We ran HSE06 on Ca4Zn [#139] (lattice parameters set to Sr4Zn values) and found that its lowest optical-branch frequency at the BZ center (negative for an imaginary mode) is 46.04 cm⁻¹. When InGa3AlSb5 [#160] is calculated with r²SCAN (remark: doubtful: the gap is so narrow that the bands may be crossed or inverted), the calculated smallest valence-to-conduction band gap at the same k-point is 0.120 eV. When HfZrSe3Te [#156] (under biaxial strain of +1% in the (0001) plane) is calculated with r²SCAN+rVV10, the near-Fermi-level density of states (DOS, window half-width ≈ 0.2 eV) is 0.115 states/eV per atom, the E(ε) − E(0) is 2.055 meV/atom and the average of the two in-plane principal stresses (tension taken as positive) is 1.207 GPa. When Be2Sn2BiSb3 [#5] is calculated with r²SCAN, the average Sn-site bond length (4 nearest neighbors) is 2.852 Å. We ran AM05 on Mn4Pd4BiSb3 [#215] and found that its net magnetization is 1.35 μ_B/atom. We ran HSE06+BSE on K2LiGaF6 [#225] and found that its binding energy of the lowest Q = 0 exciton is 2.458 eV, its excitation energy of the lowest-lying bright excitonic state is 7.122 eV and its real part of the complex refractive index at 589 nm with excitonic effects is 1.499. We ran PBEsol on ordered In0.25Ga0.75Sb [#115] and found that its mean atomic volume is 30.0 Å³/atom. We ran r²SCAN on aluminium [#191] and found that its near-Fermi-level density of states (DOS, window half-width ≈ 0.2 eV) is 0.403 states/eV per atom and its ⟨v_F⟩ is 14.14 10⁵ m/s. We ran r²SCAN on SrB2HfO6 [#167] (lattice parameters set to BaB2HfO6 values) and found that its lowest optical-branch frequency at the BZ center (negative for an imaginary mode) is 36.09 cm⁻¹, its average ε_∞ is 3.078, its n_avg (long-wavelength limit, mean over directions) is 1.754 and its optical birefringence (extraordinary minus ordinary) is -0.147. When SnGeSSe [R3m] (+4.5% biaxial strain in the (0001) plane, other dimensions held) is calculated with r²SCAN0, the calculated band gap E_g is 1.61 eV. We ran r²SCAN on L12 titanium trialuminide and found that its mean atomic volume is 15.5 Å³/atom. We ran PBEsol on fluorite-type tin(IV) oxide and found that its E_f is -1.53 eV per atom. In the lab, SnO2 (cassiterite, P42/mnm) shows a formation enthalpy of -581 kJ/mol (298 K). We ran PET-MAD-S 1.6 (machine-learned potential) on Ag2CuVTe4 [#111] and found that its Voigt–Reuss–Hill shear modulus is 10.10 GPa, its E_Hill is 26.01 GPa, its elastic stiffness c11 is 38.19 GPa, its elastic stiffness c12 is 10.36 GPa, its elastic stiffness c13 is 11.60 GPa and its elastic stiffness c33 is 40.20 GPa. When methane [#217] (pressurized to 2 GPa) is calculated with DD-r²SCANH, the calculated band gap E_g is 12.70 eV. We ran PBEsol on Mg2Hg2Se3Te [#156] and found that its Voigt–Reuss–Hill shear modulus is 13.10 GPa, its E_Hill is 35.86 GPa, its elastic stiffness c11 is 64.18 GPa, its elastic stiffness c12 is 39.73 GPa, its elastic stiffness c13 is 32.30 GPa and its elastic stiffness c33 is 72.34 GPa. When Au4ZnGe2 [P4/mmm] is calculated with PET-OMat-S (machine-learned potential), the elastic stiffness c44 is 9.40 GPa, the Voigt-Reuss-Hill Poisson ratio ν_VRH is 0.452, the longitudinal wave speed c_L in a polycrystal is 2.791 km s⁻¹, the v_t (polycrystal) is 0.824 km s⁻¹ and the Θ_D (elastic) is 105.1 K. We ran PBE0 on SrAg2S2 [#139] and found that its calculated band gap E_g is 2.30 eV. We ran PET-MAD-S 1.6 (machine-learned potential) on AgMgSn [#107] and found that its elastic stiffness c44 is 10.96 GPa, its Voigt-Reuss-Hill Poisson ratio ν_VRH is 0.383, its longitudinal wave speed c_L in a polycrystal is 3.389 km s⁻¹, its v_t (polycrystal) is 1.478 km s⁻¹ and its Θ_D (elastic) is 180.3 K. We ran PBEsol on Mo3Cr [#71] and found that its near-Fermi-level density of states (DOS, window half-width ≈ 0.2 eV) is 0.687 states/eV per atom, its ⟨v_F⟩ is 5.951 10⁵ m/s, its Voigt–Reuss–Hill shear modulus is 119.4 GPa, its E_Hill is 313.0 GPa, its Voigt-Reuss-Hill Poisson ratio ν_VRH is 0.310 and its longitudinal wave speed c_L in a polycrystal is 6.651 km s⁻¹. We ran r²SCAN-L on Cs2InScS4 [P-3m1] and found that its conduction-band effective mass is 0.89 m_0. When Ag3Al [Cmmm] is calculated with AM05, the near-Fermi-level density of states (DOS, window half-width ≈ 0.2 eV) is 0.270 states/eV per atom, the ⟨v_F⟩ is 9.891 10⁵ m/s, the isotropically averaged Drude plasma energy is 7.859 eV and the directionally averaged resistivity–mean free path product is 9.699 10⁻¹⁶ Ω m². When nickel(II) metavanadate [#12] is calculated with LC-ωPBE, the maximum local spin moment is 1.702 Bohr magnetons. When LaAg2GeSi [#107] (under biaxial strain of -1.2% in the (001) plane) is calculated with PBEsol (remark: without LO-TO splitting), the top zone-centre optical mode is 358 cm⁻¹. When GaAlAsBi [#26] (lattice parameters set to GaAlAsSb values) is calculated with r²SCAN, the average nearest-neighbor distance is 2.501 Å and the average Bi-site bond length (4 nearest neighbors) is 2.674 Å.